DFT results

With WC, we obtain for WTiO4 in I41md (remark: doubtful: the average over energy may be far from the value at the Fermi level itself, and can even change the other way) a density of states within about 0.4 eV of the Fermi level of 0.525 states/eV per atom.
With DFT-LDA, we obtain for CrRh2Pb in I4/mmm a density of states within about 0.4 eV of the Fermi level of 0.622 states/eV per atom and a largest spin moment on one atom of 2.479 μB.
Calculations on Ti2SnPtS8 in P2/m (+1% biaxial strain in the (001) plane, other dimensions held) with rev-vdW-DF2 yield a density of states within about 0.4 eV of the Fermi level of 0.250 states/eV per atom, an energy relative to the unstrained cell of 1.664 meV/atom and a mean in-plane stress, positive in tension of 1.542 GPa.
Calculations on RuGaC in P21/m with optB86b-vdW yield a density of states within about 0.4 eV of the Fermi level of 0.452 states/eV per atom.
Calculations on Al4Zr2C5 in R-3m (-1.5% biaxial strain in the (10-10) plane) with vdW-DF2 yield a density of states within about 0.4 eV of the Fermi level of 0.165 states/eV per atom.
With WC, we obtain for NbSi in P63/mmc a density of states within about 0.4 eV of the Fermi level of 0.607 states/eV per atom.
Calculations on La2CoGa8 in P4/mmm (+2% uniaxial strain along [100], other dimensions held) with DFT (PBEsol) yield a density of states within about 0.4 eV of the Fermi level of 0.419 states/eV per atom, an energy relative to the unstrained cell of 3.805 meV/atom and a uniaxial stress, positive in tension of 2.955 GPa.
Calculations on NbWCu2Al4 in C222 (P-4m2 order) with SOGGA yield a density of states within about 0.4 eV of the Fermi level of 0.607 states/eV per atom.
Calculations on Sc6CoNi in Cmmm with BEEF-vdW yield a density of states within about 0.4 eV of the Fermi level of 1.383 states/eV per atom, a spin polarisation near the Fermi level of -1.47 % and a largest spin moment on one atom of 0.378 μB.
With DFT (r2SCAN), we obtain for Cu2Al9 in P21/c a density of states within about 0.4 eV of the Fermi level of 0.317 states/eV per atom.
Calculations on HfNbF6 in I4/mmm with DFT-LDA yield a density of states within about 0.4 eV of the Fermi level of 0.870 states/eV per atom.
With DFT (PBEsol), we obtain for Ta5VPt2 in P-4m2 (spins alternating (110) planes) a density of states within about 0.4 eV of the Fermi level of 1.052 states/eV per atom, a largest spin moment on one atom of 0.000 μB and an energy relative to the ferromagnetic start of 15.56 meV per V atom.
With OFR2, we obtain for Nb2Pt2Se5Te3 in P3m1 a density of states within about 0.4 eV of the Fermi level of 0.486 states/eV per atom.
With DFT (PBEsol), we obtain for ZrTaCoNi3 in Cm (Cm order with 42% unlike pairs) a density of states within about 0.4 eV of the Fermi level of 1.132 states/eV per atom and an energy relative to the R3m order of -1.579 meV/atom.
Calculations on PbO2 in Pnma (+1.5% biaxial strain in the (010) plane, other dimensions held) with AM05 (remark: doubtful: the average over energy may be far from the value at the Fermi level itself, and can even change the other way) yield a density of states within about 0.4 eV of the Fermi level of 0.572 states/eV per atom.
Calculations on Fe2ZnAl in I4/mmm (no spin) with DFT-LDA yield a density of states within about 0.4 eV of the Fermi level of 1.561 states/eV per atom.